First-principles data

RPBE//r²SCAN+rVV10 run on otherwise H-covered Si(001)-(2×1) with SB steps (rebonded), reaction Si(SiH3)4(g) → Si(SiH3)3* + SiH3* (dissociative adsorption) at two neighbouring rebonded atoms at a step's foot (bare Si and bare Si), lateral cell area of 4.73 nm² (remark: not checked against measurements) finished: adsorption energy before reaction (negative if bound) = 0.42 eV, energy of the product relative to the separated reactants = -1.50 eV
HSE06-D3(BJ)//r²SCAN+rVV10 run on (0001) surface of β-Si3N4 with 6.0 NH2 nm⁻² and 6.0 NH nm⁻², etch step (*N)2Si(OH)2 + HCOOH(g) → (*N)Si(OCHO)(OH)2 + *NH (HCOOH breaking the Si-N back bond; once the site has reacted with 1 H2O; the site also has a dative bond to *NH2), A = 1.50 nm² per surface cell (remark: not checked against measurements) finished: adsorption energy before reaction (negative if bound) = -0.74 eV, E(product) − E(separated reactants) = -0.82 eV